{"formula": "Mg3Pd3Ga2", "sg": "Cmcm", "case": "(110) surface, 7.7 Å film", "xc": "PET-OMAD-S (machine-learned potential)", "surface energy γ [J/m^2]": 1.1}
{"formula": "RuIr2Co2", "sg": "R-3m", "case": "(10-11) surface, 9.1 Å film", "xc": "SevenNet-0 (machine-learned potential)", "surface energy γ [J/m^2]": 2.6}
{"formula": "(001) LaCoGe2 surface", "sg": "Cmcm, orthorhombic", "case": "8.4 Å thick layer", "xc": "PBEsol", "surface energy γ [J/m^2]": 1.3}
{"formula": "BaCu2P2", "sg": "I4/mmm", "case": "(101) surface, 11.3 Å film", "xc": "PBEsol", "surface energy γ [J/m^2]": 0.9}